Ni7P4Ti3 (space group C2/m)
functional: r²SCAN
permittivity at 633 nm (ε1): 3.1
permittivity at 633 nm (ε2): 24

Mo2RhPd (space group P4/mmm)
functional: r²SCAN
elastic constant (C11): 543 GPa
elastic constant (C12): 73.2 GPa
elastic constant (C13): 189 GPa
elastic constant (C33): 411 GPa
elastic constant (C44): 160 GPa
elastic constant (C66): 57.4 GPa

EuO6PdSb (space group P-31c)
functional: r²SCAN
electrons per atom (filled shells, Sb 5s): 0.7
band centre from the valence band top (filled shells, Sb 5s): -7.87 eV
electrons per atom (filled shells, Sb 5p): 1.0
band centre from the valence band top (filled shells, Sb 5p): -4.78 eV
electrons per atom (filled shells, O 2p): 4.9
band centre from the valence band top (filled shells, O 2p): -2.75 eV

Br6KNiTl2 (space group P21/c)
functional: r2SCAN+U+rVV10
electrons per atom (filled shells, K 3p): 6.0
band centre from the Fermi level (filled shells, K 3p): -12.57 eV
electrons per atom (filled shells, Tl 6s): 1.8
band centre from the Fermi level (filled shells, Tl 6s): -3.88 eV
electrons per atom (filled shells, Tl 6p): 1.0
electrons per atom (filled shells, Ni 3d): 8.3